With MACE-MPA-0 (machine-learned potential), we obtain for a sheet of In2TeSe (-1% biaxial strain in its plane) a strain energy of 1.125 meV/atom and an average in-plane stress (tensile positive) of -0.303 N/m.

With SevenNet-l3i5 (machine-learned potential), we obtain for LiFeAs (space group P4/nmm) an enthalpy of formation of -0.48 eV/atom.

Calculations on Ga3AlB2P6 (space group P-6m2) with DFT-LDA yield an electronic density of states near the Fermi level (within about 0.4 eV) of 0.331 states/eV per atom.

Calculations on ordered CdSiS₁.₅Te₁.₅ (space group C2/m) with r2SCAN+rVV10 yield a calculated E_gap of 0.00 eV.

With PET-MAD-S 1.6 (machine-learned potential), we obtain for ordered Sn₀.₅Ge₀.₅Pb₃ (space group P4̄2m) (+1.5% biaxial strain in the (001) plane) a strain energy of 2.198 meV/atom and an avg. in-plane stress (+ = tension) of 0.606 GPa.

With SevenNet-l3i5+D3(BJ) (machine-learned potential), we obtain for AuAsP₂Se₇ (space group C2) an enthalpy of formation of 0.04 eV/atom.

Calculations on FeCo₂Ga (space group Cmmm) (+3% biaxial strain in the (001) plane, other dimensions held) with DFT (PBEsol) (remark: doubtful) yield an electronic density of states near the Fermi level (within about 0.2 eV) of 0.351 states/eV per atom and a spin polarisation in the vicinity of the Fermi level of 32.07 %.

With DFT (PBE), we obtain for ordered Ba₀.₅Sr₀.₅TiO₃ (space group Cm) (-1.5% biaxial strain in the (001) plane) a strain energy of 1.580 meV/atom and an avg. in-plane stress (+ = tension) of -1.381 GPa.